According to r2SCAN, TaRh3Ga2 [P4/mmm] has a calculated band gap of 0.00 eV.